First-principles data

| crystal | system | method | remark | quadrupole coupling C_Q of ¹¹⁵In [MHz] |
|---|---|---|---|---|
| InGaZnO4 in the amorphous phase | In atom (bonded to 6 O at 2.08 to 2.44 Å), defect-free, quenched sample 6 | HSE06 on r²SCAN geometries | such values missed their lab check, which had only other elements; a learned potential made the glass | 183 |